First-principles data

A (001) film of WMo (~10 Å thick ({211} of the parent cubic lattice)) was studied in DFT (PBEsol), where its work function Φ equals 4.30 eV.
Within SevenNet-l3i5 (machine-learned potential), a (11-20)-oriented surface of trigonal Mg3O2Se in P-3m1 (5.0 Å thick) is found to have a γ_surf of 0.71 J m⁻².
Within DFT (PBE), orthorhombic Ta2VC3 in Immm is found to have a theoretical density of 11.72 g cm⁻³, an average distance from each atom to its closest neighbor of 2.175 Å, a lattice constant a of 3.107 Å, a lattice parameter b of 4.403 Å, a c of 9.300 Å and an average distance from Ta to its 6 nearest neighbors of 2.207 Å.
Within DFT-LDA, a (11-20)-oriented surface of trigonal CdHgSSe in P3m1 (6.3 Å thick) is found to have a valence band maximum below the vacuum level of 5.93 eV.
The neutral H interstitial in tetragonal Mg4SnSi3N8 in P-4 (supercell size: 32 atoms) was studied in DFT (PBEsol), where its largest displacement of a host atom equals 0.386 Å.
A neutral missing Sn atom in rhombohedral Zn2SnGeO6 in R3 (supercell size: 40 atoms) was studied in DFT (PBE), where its total magnetic moment per cell equals 4 μ_B and its maximum spin magnetic moment on a single atom equals 0.339 μ_B.
Within r2SCAN+D4, monoclinic CaH4CdO4 in P2/m is found to have a calculated VBM–CBM gap of 3.20 eV.
Within r2SCAN meta-GGA, monoclinic Cd3HgSe4 in Pc is found to have an E_f of -0.62 eV/atom.
Within DFT-LDA, cubic Ag2O in Pn-3m is found to have a stiffness matrix element C11 of 103.9 GPa, a stiffness matrix element C12 of 102.7 GPa and a stiffness matrix element C44 of -4.06 GPa.
RuCoAl2 in P4/mmm was studied in MACE-MPA-0 (machine-learned potential), where its stiffness matrix element C44 equals 117.2 GPa, its Poisson's ratio νH in the Hill approximation equals 0.240, its polycrystalline longitudinal elastic wave velocity vl equals 6.954 km/s, its transverse sound velocity vt of the polycrystalline aggregate equals 4.067 km/s and its ΘD (elastic) equals 576.0 K.
A (11-20)-oriented surface of trigonal CdBeSeTe in P3m1 (8.3 Å thick) was studied in DFT (PBE), where its average distance from each atom to its closest neighbor equals 2.357 Å, its geometric slab thickness excluding atomic radii equals 6.845 Å and its closest atom–atom distance equals 2.140 Å.
The (100) surface of PtAu5 in C2/m (21.2 Å film) was studied in DFT (PBE), where its calculated VBM–CBM gap equals 0.00 eV.
Within r2SCAN+rVV10, a sheet of monoclinic TaSnSe4 in C2/m (1L) is found to have a work function Φ of 5.51 eV.
When CdO (Fm-3m) is measured, the optical gap is 2.3 eV (direct). zinc-blende cadmium oxide was studied in HSE06+D3(BJ), where its calculated VBM–CBM gap equals 0.99 eV.
The (10-10) surface of CoNi2Si6 in P-3m1 (9.8 Å film) was studied in PET-OMat-S (machine-learned potential), where its γ_surf equals 1.47 J m⁻².
Be-site Al in anti-bixbyite beryllium phosphide (site fraction 1/24) was studied in PET-OMAD-S (machine-learned potential), where its substitution energy equals 0.11 eV.
The (001) surface of NbPt2 in Immm (4.2 Å film) was studied in DFT (PBEsol), where its average distance from each atom to its closest neighbor equals 2.787 Å, its geometric slab thickness excluding atomic radii equals 2.884 Å and its closest atom–atom distance equals 2.787 Å.
A neutral Ti-on-Ta antisite in TaTi3Si4 in Pmmm (32-atom cell, from the pure elements) was studied in DFT (PBEsol), where its energy of formation equals -0.62 eV.
A (311) film of Al (about 11 Å thick) was studied in DFT (PBEsol), where its lattice constant a equals 2.839 Å, its lattice parameter b equals 9.415 Å, its average distance from each atom to its closest neighbor equals 2.811 Å and its thickness excluding van der Waals radii equals 9.619 Å.
A (001)-oriented surface of γ-TiCu in P4/nmm (17.5 Å thick) was studied in DFT (PBE), where its work function Φ equals 4.18 eV.
orthorhombic Li9Bi2Sb in Immm was studied in vdW-DF2, where its hole conductivity effective mass (directional harmonic mean) equals 0.260 m₀, its highest phonon frequency at q = 0 for the cell used in the calculation equals 364.6 cm^-1 and its mixing enthalpy with respect to Fm-3m Li3Bi and Fm-3m Li3Sb equals 1.171 meV atom⁻¹.
Within DFT (PBE), a (111)-oriented surface of cubic cuprous oxide in Pn-3m (4.9 Å thick) is found to have a γ_surf of 0.87 J m⁻².
Within DFT (PBE), a (010)-oriented surface of orthorhombic RbRu2Ge2 in Fddd (8.0 Å thick) is found to have a calculated VBM–CBM gap of 0.00 eV.
Measurements on bulk PbS (rocksalt, Fm-3m) find a smallest direct gap of 0.41 eV (300 K). A (110)-oriented surface of galena (lead sulfide) in Fm-3m (8.5 Å thick) was studied in HSE06 hybrid DFT, where its calculated direct band gap equals 2.128 eV.